DFT results

(11-20) AgCuZn3 surface (P3m1, trigonal), film 8.5 angstroms in thickness
functional: DFT (LDA)
remark: doubtful: it includes the strain energy of another functional's geometry
E_surf: 1.4 J/m²

(11-20) wurtzite InSb surface, film 4.5 angstroms in thickness
functional: DFT-PBE
remark: doubtful: it includes the strain energy of another functional's geometry
E_surf: 0.3 J/m²

(11-20) CoPd surface (P-6m2, hexagonal), film 7.9 angstroms in thickness
functional: DFT-PBE
remark: doubtful: it includes the strain energy of another functional's geometry
E_surf: 1.9 J/m²

AuCuSb (Pmm2), (010) surface, 6.3 Å film
functional: PET-OMat-S (machine-learned potential)
E_surf: 0.6 J/m²

(110) delta-HfN surface, film 12.8 angstroms in thickness
functional: PET-OMAD-S (machine-learned potential)
E_surf: 2.7 J/m²

(10-10) PtCu5 surface (P-3m1, trigonal), film 4.5 angstroms in thickness
functional: MEAM (force field)
E_surf: 1.4 J/m²

PtPdTe4 (P21/c), (010) surface, 6.8 Å film
functional: DFT (LDA)
remark: doubtful: it includes the strain energy of another functional's geometry
E_surf: 0.6 J/m²

(101) CoSn2 surface (I4/mcm, tetragonal), film 4.1 angstroms in thickness
functional: DFT-PBEsol
E_surf: 1.0 J/m²

(10-10) BaCu surface (P6_3/mmc, hexagonal), film 11.6 angstroms in thickness
functional: MACE-MPA-0 (machine-learned potential)
E_surf: 0.5 J/m²

Sc4InN5 (I4/m), (001) surface, 6.8 Å film
functional: DFT-PBEsol
E_surf: 1.2 J/m²

Pt6STe5 (Cm), (010) surface, 17.5 Å film
functional: DFT-PBEsol
E_surf: 1.0 J/m²

(10-10) hcp Ru surface (P6_3/mmc, hexagonal), film 7.0 angstroms in thickness
functional: MACE-MPA-0 (machine-learned potential)
E_surf: 2.9 J/m²

(010) Sc3CoC4 surface (Immm, orthorhombic), film 8.6 angstroms in thickness
functional: DFT-PBE
remark: doubtful: it includes the strain energy of another functional's geometry
E_surf: 2.3 J/m²

(001) cubic RbBH4 surface (F-43m, cubic), film 10.4 angstroms in thickness
functional: PET-OMAD-S+D3(BJ) (machine-learned potential)
E_surf: 0.2 J/m²

B20 RuGe (P213), (001) surface, 9.7 Å film
functional: MACE-MPA-0 (machine-learned potential)
E_surf: 1.6 J/m²

(001) Ag2CuAl2 surface (C2/m, monoclinic), film 4.6 angstroms in thickness
functional: EAM (force field)
E_surf: 1.2 J/m²